DFT results

Formula  Symmetry  System  Theory  Lattice constant a [Å]  Lattice constant c [Å]  Mean distance from the doped site to its 12 nearest neighbours [Å]  Change in volume per atom [%]
Ni2 Pd1 Pt1  P4mm, no. 99  Fe atom occupying a Ni lattice site (next to 8 Ni and 4 Pt), 1 in 16  r2SCAN meta-GGA  2.696  7.154  2.581  0.375